Formula; Symmetry; Case; Method; Remark; Result; observed
IrCu2Ni; #139; -; r²SCAN; -; "mean Fermi velocity ⟨v_F⟩ 2.181 10⁵ m/s; spin polarization near the Fermi level -61.03 %; largest local magnetic moment (spin contribution) 0.620 μ_B"; -
Zr2CrMnCo2; #63; ε_biax = -3% in the (100) plane; r²SCAN; doubtful: it relaxed to a cell whose proportions differ from the given one's by over 8%; net spin moment 1.00 Bohr magnetons per atom; -
Ga2SiGeO6; P31m; -; r²SCAN; -; orientationally averaged effective hole mass (harmonic average) 1.018 mₑ; -
K4AuCuAsP; Cm; at 2 GPa; GGA-PBEsol; -; calculated minimum direct energy gap 1.015 eV; -
WPd2NiGe2; #115; -; r²SCAN; -; average volume per atom 14.9 A^3/atom; -
ordered Cs1.5K1.5H2F; #5; -; BEEF-vdW; doubtful; orientationally averaged effective hole mass (harmonic average) 1.465 mₑ; -
Mo3Co2NiSi3; #156; uniaxially strained by +1% along [1-100]; r2SCAN+rVV10; -; average volume per atom 14.1 A^3/atom; -
NbPt3S8; #164; -; GFN1-xTB (tight binding); doubtful: it relaxed to a cell whose proportions differ from the given one's by over 8%; electronic density of states near the Fermi level (within about 0.4 eV) 0.610 states/eV per atom; -
silicon diselenide; #14; -; SevenNet-0 (machine-learned potential); doubtful: it includes the strain energy of another functional's geometry; ΔE_f -0.44 eV atom⁻¹; SiSe2 (phase not stated): formation enthalpy -177.6 kJ/mol (single crystal, 298.15 K, fluorine combustion calorimetry)
Ca2Pd2Zn; Immm; +1.8% shear strain between [010] and [100]; rMS-RPBEl; -; calculated energy band gap 0.00 eV; -
PdAgCuO4; #74; ε_biax = -1% in the (001) plane; r²SCAN; -; average volume per atom 11.8 A^3/atom; -
Ba3Cd4Ge2; C2/m; -; LDA; doubtful: it includes the strain energy of another functional's geometry; ΔE_f -0.43 eV atom⁻¹; -
ilmenite nickel(II) titanate; -; -; LDA; -; calculated energy band gap 0.54 eV; -
cubic Laves phase NbCo2; -; -; r²SCAN; -; "crystallographic density D_x 9.434 g/cm3; average nearest-neighbor distance 2.494 angstrom; lattice parameter a 6.670 angstrom; Nb-site bond length averaged over the 16 nearest neighbours 2.796 angstrom"; a = 6.74 Å (Cu2Mg type (C15))
A15 Nb3Pt; -; ε_biax = -1% in the (110) plane; r²SCAN; -; "crystallographic density D_x 11.50 g/cm3; average nearest-neighbor distance 2.648 angstrom; shortest Pt–X distance (X in the first shell) 2.868 angstrom; distance from platinum to the furthest atom in its first coordination sphere 2.906 angstrom; lattice strain perpendicular to the (110) planes 0.973 %"; unstrained Nb3Pt (Pm-3n): density 11.5 g/cm³
TaNbMn; #74; FM; GGA-PBEsol; -; net spin moment 0.22 Bohr magnetons per atom; -